Computed values

We ran B3LYP-D4/C-PCM with 12 explicit outer waters on the monoanion [LaF₄(H₂O)₃]⁻ in water solution (pentagonal-bipyramidal geometry, singlet state) and found that its mean bond length ⟨La–F⟩ is 2.433 Å, its La–water bond distance (avg.) is 2.685 Å, its n_HB donated to outer-shell waters is 6 and its number of hydrogen bonds donated to the solute by outer-shell water molecules is 13.